DFT results

When ZrNbGa (space group No. 139) is calculated with DFT (PBEsol), the B0 is 144 GPa. We ran SevenNet-l3i5 (machine-learned potential) on LiGaMn2O6 (space group No. 146) and found that its B0 is 139 GPa. We ran r2SCAN meta-GGA on CsSnSbBr6 (space group P312) and found that its B0 is 10 GPa. When Zr2RuPtGe2 (space group Pmc21) is calculated with PET-OMat-S (machine-learned potential), the B0 is 164 GPa. We ran HSE06 hybrid DFT on Hf2FePdSb2 (space group I-42d) and found that its B0 is 149 GPa. When Ta4HfV3C6 (space group No. 1) is calculated with SevenNet-l3i5 (machine-learned potential), the B0 is 232 GPa. When PdPt3Sn8 (space group No. 221) is calculated with r2SCAN meta-GGA, the B0 is 103 GPa. When Al5P3AsSb (space group No. 160) is calculated with MACE-MPA-0 (machine-learned potential), the B0 is 82 GPa. We ran DFT (PBEsol) on Hf2PtNiSi2 (space group No. 160) and found that its B0 is 168 GPa. When Na3SeH (space group No. 221) is calculated with HSE06 hybrid DFT, the B0 is 29 GPa. When CuNi2AlTe4 (space group No. 82) is calculated with PET-OMat-S (machine-learned potential), the B0 is 59 GPa. When CuAuO2 (space group P63/mmc) is calculated with DFT (PBEsol) (remark: doubtful), the B0 is 168 GPa. We ran PET-MAD-S 1.6 (machine-learned potential) on Y6Au4AlGa (space group No. 139) and found that its B0 is 76 GPa. We ran r2SCAN meta-GGA on Ir6NiGa5 (space group Immm) (remark: doubtful) and found that its B0 is 250 GPa. When SnHgS2 (space group No. 164) is calculated with PET-OMAD-S (machine-learned potential), the B0 is 26 GPa. We ran PET-MAD-S 1.6 (machine-learned potential) on V3Rh2Pt (space group No. 123) and found that its B0 is 221 GPa.